First-principles data

Compound & Symmetry & Case & Method & Formation energy [eV] \\
\hline
HfTiC2 & R-3m & neutral Hf-on-Ti antisite, 28-atom cell, from the pure elements & PET-OMat-S (machine-learned potential) & -0.20 \\